CuRhV6 in Pm-3, cubic, neutral vacancy on the Cu sublattice, relative to the pure elements, supercell of 32 atoms | PET-OMat-S (machine-learned potential) | formation energy E_f 2.4 eV
HfPtSc in Pnma, orthorhombic, neutral vacancy on the Pt sublattice, relative to the pure elements, supercell of 24 atoms | HSE06 hybrid DFT (remark: doubtful: it includes the strain energy of another functional's geometry) | formation energy E_f 4.8 eV
Ru5V4Zr in P4/mmm, tetragonal, neutral vacancy on the Zr sublattice, relative to the pure elements, supercell of 40 atoms | r2SCAN+rVV10 | formation energy E_f 3.3 eV
Hg2Zn4SeTe5 in P3m1, neutral Te vacancy (site 2 of 5), 48-atom cell, from the pure elements | r2SCAN meta-GGA | formation energy E_f 1.6 eV
Hf2SnS5Se, neutral Se-on-S antisite (site 2 of 5) in a sheet, 27-atom cell, from the pure elements | PET-MAD-S 1.6 (machine-learned potential) | formation energy E_f 0.3 eV
K2YScTe4 in P2/m, neutral Y vacancy, 32-atom cell, from the pure elements | TM (remark: doubtful: it includes the strain energy of another functional's geometry) | formation energy E_f 6.6 eV
Y2Ni2Te in P-6m2, neutral Ni interstitial, 35-atom cell, from the pure elements | GAM (remark: doubtful: it includes the strain energy of another functional's geometry) | formation energy E_f 0.2 eV
MoPt14V in P4/mmm, tetragonal, neutral vacancy on the Pt sublattice (site 1 of 5), relative to the pure elements, supercell of 32 atoms | HSE06 hybrid DFT (remark: doubtful: it includes the strain energy of another functional's geometry) | formation energy E_f 1.4 eV
Al5N6Sc in P-4m2, tetragonal, neutral H interstitial, relative to the pure elements, supercell of 48 atoms | WC (remark: doubtful: it includes the strain energy of another functional's geometry) | formation energy E_f 1.5 eV
Pt2S2Se4Ti in P-3m1, trigonal, neutral Ti-on-Pt antisite, relative to the pure elements, supercell of 36 atoms | rVV10 | formation energy E_f -1.6 eV
ILiNi2O6 in R3, rhombohedral, neutral vacancy on the O sublattice (4-fold site), relative to the pure elements, supercell of 40 atoms | DFT (PBEsol) | formation energy E_f 1.9 eV
N4V3W3 in P4mm, tetragonal, neutral vacancy on the N sublattice (site 3 of 4), relative to the pure elements, supercell of 40 atoms | DFT (PBEsol) | formation energy E_f 0.6 eV
Cu5Mg in R32, rhombohedral, neutral N interstitial, Mg-rich limit, 24-atom supercell | r2SCAN+D4 (remark: doubtful: it includes the strain energy of another functional's geometry) | formation energy E_f 0.9 eV
CoNb3 in Pm-3n, cubic, neutral Co-on-Nb antisite, Nb-rich limit, 32-atom supercell | DFT (PBEsol) | formation energy E_f 0.7 eV
CaInLa2O in P4/mmm, tetragonal, neutral vacancy on the O sublattice, relative to the pure elements, supercell of 30 atoms | DFT (PBEsol) | formation energy E_f 6.9 eV
Ba3Cr2S6 in R-3c, neutral Cr vacancy (site 2 of 2), 44-atom cell, from the pure elements | AM05 (remark: not the ground state; doubtful: it includes the strain energy of another functional's geometry) | formation energy E_f 3.6 eV
FeMoV6 in Pm-3, cubic, neutral vanadium-on-Fe antisite, relative to the pure elements, supercell of 32 atoms | HSE06 hybrid DFT (remark: doubtful: it includes the strain energy of another functional's geometry) | formation energy E_f -1.0 eV
Sb3SrZn3 in R-3, rhombohedral, neutral vacancy on the Sr sublattice, relative to the pure elements, supercell of 28 atoms | DFT (PBEsol) | formation energy E_f 3.5 eV
ordered PtS0.25SeTe0.75 in Cm, monoclinic, neutral vacancy on the Se sublattice (site 4 of 4), relative to the pure elements, supercell of 24 atoms | BEEF-vdW (remark: doubtful: it includes the strain energy of another functional's geometry) | formation energy E_f 1.2 eV
Nb14WZn in P4/mmm, tetragonal, neutral H interstitial, relative to the pure elements, supercell of 32 atoms | r2SCAN+SOC (remark: doubtful: it includes the strain energy of another functional's geometry) | formation energy E_f -0.4 eV
BaCa2PtSr in P4/mmm, tetragonal, neutral Ca-on-Ba antisite, relative to the pure elements, supercell of 30 atoms | HSE06 hybrid DFT (remark: doubtful: it includes the strain energy of another functional's geometry) | formation energy E_f -0.1 eV
AuGa2RhSr in P4/nmm, tetragonal, neutral Ga-on-Sr antisite, relative to the pure elements, supercell of 30 atoms | r2SCAN meta-GGA | formation energy E_f 2.8 eV
O2Zr in C2/m, monoclinic, neutral vacancy on the Zr sublattice (site 1 of 2), O-rich limit, 36-atom supercell | DFT (PBEsol) (remark: doubtful: two programs disagree under PBEsol) | formation energy E_f 7.7 eV
MnRh4NiGa2 in P4/mmm, neutral Ga vacancy (site 2 of 2), 32-atom cell, from the pure elements | r2SCAN meta-GGA | formation energy E_f 4.1 eV
Pt3RhSi4Zr2 in P-4m2, tetragonal, neutral vacancy on the Si sublattice (site 1 of 3), relative to the pure elements, supercell of 40 atoms | r2SCAN meta-GGA | formation energy E_f 1.8 eV
NaYO2 in C2/c, neutral Na vacancy (site 2 of 2), 32-atom cell, from the pure elements | HSE06 hybrid DFT (remark: doubtful: it includes the strain energy of another functional's geometry) | formation energy E_f 4.6 eV
Li2RhGa in F-43m, neutral Li vacancy (next to 4 Ga and 4 Li), 32-atom cell, from the pure elements | PET-OMAD-S (machine-learned potential) | formation energy E_f 1.1 eV
Ti3TaC in C2/m, neutral C vacancy, 30-atom cell, from the pure elements | HSE06 hybrid DFT (remark: doubtful: it includes the strain energy of another functional's geometry) | formation energy E_f 2.4 eV
S8Ti2VZr in P-1, triclinic, neutral Ti self-interstitial, relative to the pure elements, supercell of 36 atoms | r2SCAN+D3(BJ)-ATM (remark: doubtful: it includes the strain energy of another functional's geometry) | formation energy E_f -5.6 eV
CaCuIn in P31m, neutral Cu vacancy (next to 3 Ca and 6 In), 27-atom cell, from the pure elements | DFT-LDA (remark: doubtful: it includes the strain energy of another functional's geometry) | formation energy E_f 0.4 eV
Ca4LaSr2 in P3m1, trigonal, neutral vacancy on the Ca sublattice (next to 6 Ca and 6 Sr), relative to the pure elements, supercell of 28 atoms | HSE06 hybrid DFT (remark: doubtful: it includes the strain energy of another functional's geometry) | formation energy E_f 1.1 eV
Au3In2Sb in C2/m, neutral H interstitial, 36-atom cell, from the pure elements | DFT (PBEsol) | formation energy E_f 0.7 eV